1. titanium rhodium boride TiRh₆B₃ [P6₃mc, hexagonal]: PBEsol ρ 10.01 g cm⁻³, electronic DOS g(E_F) 0.76 per eV per atom
2. BeZrN2 [P21/c]: PBE enthalpy of formation -1.25 eV/atom